When K2F13 [P-1] is calculated with r²SCAN, the μ_0M is 0.049 T.
When Rb3CeSc2Se6 [C2/m] is calculated with r2SCAN+rVV10, the μ_0M is 0.033 T.
When CuCoV2O7 [P1] is calculated with r2SCAN+U, the μ_0M is 0.18 T.
When BaLaMnSnO6 [Cm] is calculated with r2SCAN+U, the μ_0M is 0.35 T.
We ran r2SCAN+U on ZnSnVF6 [P-31c] and found that its μ_0M is 0.27 T.
We ran r²SCAN on Co13Ni2 [P-1] and found that its μ_0M is 1.88 T and its spin polarization P at the Fermi energy is -70 %.
We ran r²SCAN on TiRhIrGa [F-43m] and found that its μ_0M is 0.18 T and its spin polarization P at the Fermi energy is 36 %.
When Fe7Si [I4/mmm] is calculated with r²SCAN, the μ_0M is 2.22 T and the spin polarization P at the Fermi energy is -33 %.
When MgSc2V2O8 [C2] is calculated with r2SCAN+U, the μ_0M is 0.14 T.
When MnNi15Sn4 [P4/mmm] is calculated with r²SCAN, the μ_0M is 0.33 T and the spin polarization P at the Fermi energy is -48 %.
When Y3Co6Al2 [Im-3m] is calculated with r²SCAN, the μ_0M is 0.44 T and the spin polarization P at the Fermi energy is -41 %.
We ran r2SCAN+rVV10 on Sr2Sc3Bi4 [P21/c] and found that its μ_0M is 0.045 T and its spin polarization P at the Fermi energy is 95 %.
When LiPuO2(AsO4) [P-1] is calculated with r²SCAN, the μ_0M is 0.18 T.
We ran r²SCAN on Co25Ni4 [I-43m] and found that its μ_0M is 1.78 T and its spin polarization P at the Fermi energy is -76 %.
We ran r²SCAN on inverse Heusler Mn2RhGa [F-43m] and found that its μ_0M is 0.14 T and its spin polarization P at the Fermi energy is -4 %.
We ran r2SCAN+U on Tl2WF7 [Cc] and found that its μ_0M is 0.069 T.